DFT results

crystal  symmetry  system  method  result  experimental value
In4NP2As  P-4m2  -  PET-OMat-S (machine-learned potential)  lowest zone-centre optic mode frequency (negative when imaginary) 47.75 1/cm; mean phonon thermal conductivity κph at a temperature of 300 K 15.10 W m⁻¹ K⁻¹; in-plane (⊥ c) lattice thermal conductivity at 300 K 16.52 W m⁻¹ K⁻¹; c-axis component of the lattice thermal conductivity tensor at 300 K 12.26 W m⁻¹ K⁻¹; isotopically pure lattice thermal conductivity κ_pure at 300 K, averaged over x, y and z 15.13 W m⁻¹ K⁻¹  -
YRh2Sn  I4/mmm  -  HSE06  lowest zone-centre optic mode frequency (negative when imaginary) 122.4 1/cm  -
ReRhCoSi  F-43m  -  r2SCAN  lowest zone-centre optic mode frequency (negative when imaginary) 175.6 1/cm  -
trigonal O2 Se1 Sr2 Te1 Zn2  P3m1  -  r2SCAN  lowest zone-centre optic mode frequency (negative when imaginary) 47.78 1/cm; mean phonon thermal conductivity κph at a temperature of 300 K 4.213 W m⁻¹ K⁻¹; in-plane (⊥ c) lattice thermal conductivity at 300 K 5.267 W m⁻¹ K⁻¹; c-axis component of the lattice thermal conductivity tensor at 300 K 2.105 W m⁻¹ K⁻¹; isotopically pure lattice thermal conductivity κ_pure at 300 K, averaged over x, y and z 4.281 W m⁻¹ K⁻¹  -
tetragonal Al3 Ga2 P5  I-4m2  at 3 gigapascals  GFN1-xTB (tight binding)  lowest zone-centre optic mode frequency (negative when imaginary) 78.57 1/cm  -
AlB2-type NbB2  P6/mmm  -  PET-OMAD-S (machine-learned potential)  lowest zone-centre optic mode frequency (negative when imaginary) 402.1 1/cm  -
ScGeSbTe4  R3m  +3% biaxial strain in the (0001) plane  r2SCAN+rVV10  lowest zone-centre optic mode frequency (negative when imaginary) 32.99 1/cm  -
β-MoSi2  P6_222  under +1.8% shear between [1-100] and [0001]  r2SCAN  lowest zone-centre optic mode frequency (negative when imaginary) 199.3 1/cm  -
hexagonal C1 Cs1 F1 O3 Sr1  P-6m2  -  r2SCAN  lowest zone-centre optic mode frequency (negative when imaginary) 90.28 1/cm; average high-frequency dielectric constant 2.445; n_avg (long-wavelength limit, mean over directions) 1.564; ne − no -0.098  -
hexagonal Al5 C3 N1  P6_3mc  -3% isotropic strain within the (10-10) plane  r2SCAN  lowest zone-centre optic mode frequency (negative when imaginary) 87.43 1/cm; average high-frequency dielectric constant 6.412; n_avg (long-wavelength limit, mean over directions) 2.532  -
triclinic Ag1 In1 P2 S1 Se5  P1  -  r2SCAN+D3(BJ)  lowest zone-centre optic mode frequency (negative when imaginary) 21.44 1/cm  -
monoclinic Al2 Cu1 Pd1 Zr2  C2/m  -  r2SCAN  lowest zone-centre optic mode frequency (negative when imaginary) 107.2 1/cm  -
orthorhombic O5 Ta2  Cmmm  under +2.4% shear between [100] and [010]  PBEsol  lowest zone-centre optic mode frequency (negative when imaginary) 15.12 1/cm; mean phonon thermal conductivity κph at a temperature of 300 K 12.79 W m⁻¹ K⁻¹; isotopically pure lattice thermal conductivity κ_pure at 300 K, averaged over x, y and z 12.79 W m⁻¹ K⁻¹  O5 Ta2 (phase not stated): thermal conductivity = 0.12 W/(m K) (cross-plane, 0.5-2.0 um sputtered film on silicon)
orthorhombic Sc1 V5  Cmmm  -  PET-OMAD-S (machine-learned potential)  lowest zone-centre optic mode frequency (negative when imaginary) 122.4 1/cm  -
tetragonal Be4 S1 Se4 Zn1  I-4m2  -  PET-MAD-S 1.6 (machine-learned potential)  lowest zone-centre optic mode frequency (negative when imaginary) 76.35 1/cm  -
BaMgPH  P63mc  -  PET-OMat-S+D3(BJ) (machine-learned potential)  lowest zone-centre optic mode frequency (negative when imaginary) 67.52 1/cm  -
trigonal In3 N2 P1  P3m1  -  PBEsol  lowest zone-centre optic mode frequency (negative when imaginary) 33.66 1/cm  -
monoclinic Al3 As2 Ga1 P1 Sb1  Pm  +0.5% isotropic strain within the (001) plane  r2SCAN  lowest zone-centre optic mode frequency (negative when imaginary) 59.86 1/cm  -
orthorhombic In1 O4 Ta1  Cmmm  fixed GaTaO4 cell  SG4  lowest zone-centre optic mode frequency (negative when imaginary) -144.2 1/cm  -
monoclinic In1 N6 Y5  P2/m  -  PBEsol  lowest zone-centre optic mode frequency (negative when imaginary) 89.73 1/cm  -
CaF2-type PtGa2  -  -  r2SCAN  lowest zone-centre optic mode frequency (negative when imaginary) 164.9 1/cm; EPC constant λ 0.702; electron MFP at 300 K 7.893 nm  -
monoclinic Mg1 O3 Sn1  P2_1/m  -  optB88-vdW  lowest zone-centre optic mode frequency (negative when imaginary) 85.25 1/cm  -
tetragonal Cd2 Ge1 O4  I-42m  -  MACE-MPA-0 (machine-learned potential)  lowest zone-centre optic mode frequency (negative when imaginary) 82.88 1/cm  -
trigonal Ga1 In2 N3  P-3m1  at 5 gigapascals  r2SCAN  lowest zone-centre optic mode frequency (negative when imaginary) 110.3 1/cm; mean phonon thermal conductivity κph at a temperature of 300 K 6.981 W m⁻¹ K⁻¹; in-plane (⊥ c) lattice thermal conductivity at 300 K 6.647 W m⁻¹ K⁻¹; c-axis component of the lattice thermal conductivity tensor at 300 K 7.649 W m⁻¹ K⁻¹; isotopically pure lattice thermal conductivity κ_pure at 300 K, averaged over x, y and z 6.995 W m⁻¹ K⁻¹  -